Simulation summary

Formula, System, Method, Remark, ²⁷Al Fermi contact coupling A_iso [MHz], ²⁷Al anisotropic hyperfine constant b (A∥ = a + 2b) [MHz]
α-aluminum(III) oxide, "complex of a C atom occupying an O lattice site and a F atom occupying an O lattice site, charge 0, spin 1/2, about C1 symmetry, nucleus: Al with 5 O at 1.88 to 2.06 Å and 1 C at 1.90 Å, 1.9 Å from the atom with the most spin", hybrid DFT (HSE06), the isotropic part lacks core polarization, 6.73, 4.69
aluminium nitride (AlN), "complex of a Si atom occupying an Al lattice site and a Ti atom occupying an Al lattice site, charge 0, spin 1, about C1 symmetry, nucleus: Al with 4 N at 1.83 to 1.97 Å, 3.14 Å from the atom with the most spin", PBEsol on HSE06 geometries, the isotropic part lacks core polarization, 7.04, 0.57